Simulation summary

With MACE-MPA-0 (machine-learned potential), we obtain for CoCrTi2 (No. 123) (remark: without LO-TO splitting) a highest zone-center phonon of 306 cm-1.

Calculations on the neutral Co vacancy in AuCo2Se4 (No. 141) (28-atom cell) with DFT (r2SCAN) yield a mean outward shift of the defect site's first shell of neighbours of 0.053 Å and a largest shift of a host atom of 0.078 Å.